According to PBEsol, LaMn2SiGeC (P4mm) has a lowest optical phonon at the zone centre (negative if imaginary) of 157.0 cm⁻¹.

At the HSE06 level, GaRhZr (#187) shows a lowest optical phonon at the zone centre (negative if imaginary) of 99.13 cm⁻¹.

According to MACE-MPA-0 (machine-learned potential), In3CuNd (#107) has a lowest optical phonon at the zone centre (negative if imaginary) of 46.98 cm⁻¹.

At the PET-OMat-S (machine-learned potential) level, W3Ta5N6 (#12) shows a lowest optical phonon at the zone centre (negative if imaginary) of -112.9 cm⁻¹.

According to PET-OMat-S (machine-learned potential), Ir3MoNb4 (#139) has a lowest optical phonon at the zone centre (negative if imaginary) of -89.08 cm⁻¹.

According to PET-OMat-S (machine-learned potential), Ru3MoTi4 (#123) has a lowest optical phonon at the zone centre (negative if imaginary) of 72.28 cm⁻¹.

According to r2SCAN+D3(BJ), SiHBr3 (P63) has a lowest optical phonon at the zone centre (negative if imaginary) of 32.05 cm⁻¹.

According to PET-MAD-S 1.6 (machine-learned potential), GaCu2AgS4 (#31) has a lowest optical phonon at the zone centre (negative if imaginary) of 45.35 cm⁻¹.

According to rev-vdW-DF2, Li2TeBr6 (#148) has a lowest optical phonon at the zone centre (negative if imaginary) of 64.21 cm⁻¹.

According to PBEsol, In5AgLa (#123) has a lowest optical phonon at the zone centre (negative if imaginary) of 57.05 cm⁻¹.

At the r2SCAN level, CaInSn (P63/mmc) shows a lowest optical phonon at the zone centre (negative if imaginary) of -53.07 cm⁻¹.

At the PET-OMat-S (machine-learned potential) level, Hg4PbZnS2Se4 (#8) shows a lowest optical phonon at the zone centre (negative if imaginary) of 21.82 cm⁻¹.

According to MACE-MPA-0 (machine-learned potential), CuPdLa2O6 (#148) has a lowest optical phonon at the zone centre (negative if imaginary) of 54.60 cm⁻¹.

According to MACE-MPA-0 (machine-learned potential), Ga3Ge2 (#166) (remark: doubtful: it relaxed to a cell whose proportions differ from the given one's by over 8%) has a lowest optical phonon at the zone centre (negative if imaginary) of 66.34 cm⁻¹.

At the SevenNet-0 (machine-learned potential) level, Ni2RuW2Si4 (#156) (remark: doubtful: it relaxed to a cell whose proportions differ from the given one's by over 8%) shows a lowest optical phonon at the zone centre (negative if imaginary) of -41.03 cm⁻¹.

According to rVV10, C4H3BrN2 (P21/c) has a lowest optical phonon at the zone centre (negative if imaginary) of 24.23 cm⁻¹.

At the MACE-MPA-0 (machine-learned potential) level, Al5Cu2Co2Pt (#12) shows a lowest optical phonon at the zone centre (negative if imaginary) of 80.27 cm⁻¹.

According to SevenNet-l3i5+D3(BJ) (machine-learned potential), Al2InScO6 (#164) has a lowest optical phonon at the zone centre (negative if imaginary) of 110.0 cm⁻¹.

According to PET-OMAD-S (machine-learned potential), VRe8 (I4/mmm) has a lowest optical phonon at the zone centre (negative if imaginary) of -79.29 cm⁻¹.

At the HSE06+D3(BJ) level, C3F6 (#2) (at 2 GPa) shows a lowest optical phonon at the zone centre (negative if imaginary) of 45.66 cm⁻¹.

At the PET-OMAD-S (machine-learned potential) level, HgAu2SiSe4 (#31) shows a lowest optical phonon at the zone centre (negative if imaginary) of 17.98 cm⁻¹.

At the r2SCAN level, Sr2GaP2O8F2 (P21/c) shows a lowest optical phonon at the zone centre (negative if imaginary) of 60.68 cm⁻¹.

According to PBEsol, GaNi5As (#123) has a lowest optical phonon at the zone centre (negative if imaginary) of 143.7 cm⁻¹.

At the PBEsol level, Cd2AgSc (#225) shows a lowest optical phonon at the zone centre (negative if imaginary) of 111.4 cm⁻¹.

According to PET-MAD-S 1.6+D3(BJ) (machine-learned potential), C8H12 (#15) (at 6 GPa) has a lowest optical phonon at the zone centre (negative if imaginary) of 115.9 cm⁻¹.

At the r2SCAN+D3(BJ) level, C8H20AsLiO4 (#15) (at 9 GPa) shows a lowest optical phonon at the zone centre (negative if imaginary) of 44.52 cm⁻¹.

At the HSE06 level, Sc4Bi2PSe (P4/mmm) shows a lowest optical phonon at the zone centre (negative if imaginary) of 45.25 cm⁻¹.

According to PBEsol, Ta5C4N (#166) has a lowest optical phonon at the zone centre (negative if imaginary) of 78.71 cm⁻¹.

According to PET-OMat-S (machine-learned potential), Al6Ag6Ti (#71) has a lowest optical phonon at the zone centre (negative if imaginary) of -51.85 cm⁻¹.

According to BEEF-vdW, LiYbTe2 (R-3m) has a lowest optical phonon at the zone centre (negative if imaginary) of -202.9 cm⁻¹.

At the PET-OMat-S (machine-learned potential) level, Cd3Y3AgCuZn (P-6) shows a lowest optical phonon at the zone centre (negative if imaginary) of 79.58 cm⁻¹.

At the HSE06+D3(BJ) level, C14H8Te2 (#14) shows a lowest optical phonon at the zone centre (negative if imaginary) of 25.03 cm⁻¹.